First-principles data

We ran r²SCAN on ordered In₀.₂Ga₀.₈N in Cm, No. 8 and found that its theoretical widest gap near the Fermi level is 1.413 eV and its theoretical gap between filled and empty levels is 1.413 eV. When In0.2Ga0.8N (alloy, P63mc) is measured, the band gap is 2.4 eV (film, 298 K, n-type, corrected for Fermi energy using interpolated electron mass, resonant Raman scattering).

We ran HSE on the (100) surface of NbNiGe in Pnma (9.4 Å film) and found that its density of states within about 0.2 eV of the Fermi level is 0.628 states/eV per atom.

When the NiCuF₆ (112̄0) surface in R3̄, No. 148 (4.9 Å slab) is calculated with HSE, the largest spin moment on one atom is 2.179 μB.

When CsZnInP2 in C2/m is calculated with HSE, the volume is 28.7 Å³/atom.

We ran HSE on the (10-10) surface of NiAs-type CoS in P63/mmc (14.3 Å film) and found that its density of states within about 0.2 eV of the Fermi level is 0.305 states/eV per atom.

When palladium-site cadmium in TiPt₉Pd₂ in P4/mmm, No. 123 (1 in every 4 substituted) is calculated with r²SCAN, the lattice constant a is 3.933 Å, the lattice constant c is 11.84 Å, the mean distance from the doped site to its 12 nearest neighbours is 2.818 Å and the change in volume per atom is 0.957 %.

When Sc₄Zn in I4/mmm, No. 139 is calculated with HSE, the theoretical band gap is 0.00 eV.

We ran HSE12 on TaNb₂Rh₃ in P4/mmm, No. 123 and found that its density of states within about 0.4 eV of the Fermi level is 0.620 states/eV per atom.

When Fe₃H₄O₂F₈ in C2/m, No. 12 is calculated with HSE (remark: not the ground state), the density of states within about 0.4 eV of the Fermi level is 0.128 states/eV per atom, the spin polarisation near the Fermi level is -100 % and the largest spin moment on one atom is 4.203 μB.

When a neutral selenium-on-tin antisite defect (next to 4 S and 2 Se) in a sheet of Sn₃S₂Se₄ (simulation box of 27 atoms) is calculated with HSE, the theoretical widest gap near the Fermi level is 1.758 eV and the theoretical gap between filled and empty levels is 1.758 eV.

We ran r²SCAN on scandium-site bismuth (4-fold site) in Sc₅Co₂Te in Fmmm, No. 69 (1 in every 20 substituted) and found that its density of states within about 0.4 eV of the Fermi level is 0.898 states/eV per atom.

We ran PBEsol+SOC on the NdAlH₆ (112̄0) surface in R3̄m, No. 166 (15.7 Å slab) (remark: doubtful) and found that its net moment is 0.37 μB/atom.

When a neutral Fe vacancy in ScFe4Ga in F-43m (24-atom cell) is calculated with HSE, the density of states within about 0.4 eV of the Fermi level is 0.397 states/eV per atom, the spin polarisation near the Fermi level is -23.96 %, the net spin moment of the cell is 40.13 μB and the largest spin moment on one atom is 3.111 μB.

When the IrRhNi₂ (100) surface in I4̄m2, No. 119 (3.6 Å slab) is calculated with HSE, the density of states within about 0.2 eV of the Fermi level is 0.815 states/eV per atom.

We ran GGA-PBEsol on the ScMnGe (101̄0) surface in P6̄2m, No. 189 (5.6 Å slab) and found that its net moment is 0.93 μB/atom.

We ran GGA-PBEsol on ordered Sn₀.₇₅Ge₀.₂₅Se in P2/c, No. 13 and found that its shortest distance between two atoms is 2.834 Å.

When the (10-11) surface of Mg2Rh3Ge2 in R-3m (7.2 Å film) is calculated with r²SCAN (remark: doubtful), the density of states within about 0.2 eV of the Fermi level is 0.581 states/eV per atom.

When germanium-site phosphorus (site 14 of 14) in ordered Sn₀.₁₂₅Ge₀.₈₇₅ in Pm, No. 6 (dopant: P, 3.57%) is calculated with rev-vdW-DF2, the density of states within about 0.4 eV of the Fermi level is 0.159 states/eV per atom.

When carbon-site nitrogen (next to 5 Nb and 1 Ti) in TiNb₂WC₂ in Pm, No. 6 (1 in every 8 substituted) is calculated with HSE, the density of states within about 0.4 eV of the Fermi level is 0.292 states/eV per atom.

When the VFeGa (110) surface in I4mm, No. 107 (18.1 Å slab) is calculated with r2SCAN+rVV10, the work function is 4.80 eV.

When a neutral zinc-on-cadmium antisite defect (next to 4 S) in Cd₂Zn₅S₆Se in R3m, No. 160 (simulation box of 42 atoms) is calculated with r²SCAN, the theoretical widest gap near the Fermi level is 1.235 eV and the theoretical gap between filled and empty levels is 1.235 eV.

When a neutral vacant zinc site (site 2 of 4) in Hf₃CuZn₈ in Cm, No. 8 (vs. pure elements, 36 atoms/cell) is calculated with r²SCAN, the defect formation energy is 1.81 eV.

When the Ni₂GaSi (110) surface in P4/mmm, No. 123 (3.9 Å slab) is calculated with GGA-PBEsol, the work function is 4.92 eV.

We ran r²SCAN on Ir₃Rh₃Co₁₀ in C2, No. 5 and found that its theoretical band gap is 0.00 eV.